At the r²SCAN level, Ca(BH4)2 (calcium tetrahydroborate) (C2, no. 5) shows a ρ_calc of 1.16 g/cc and an atomization energy per atom of 3.39 eV/atom. Measurements on Ca(BH4)2 (phase not stated) find a density of 1.069 g/cm³. According to r2SCAN+rVV10, K2Te5 (Cmcm, no. 63) has a compression modulus of 21 GPa.